Simulation summary

compound	space group	functional	remark	formation energy [eV/atom]
SrCaMgAs2	Cmc21	r²SCAN+D3(BJ)-ATM	doubtful: it includes the strain energy of another functional's geometry	-1.32
TiAu2	I4/mmm	DFT (r2SCAN)	-	-0.48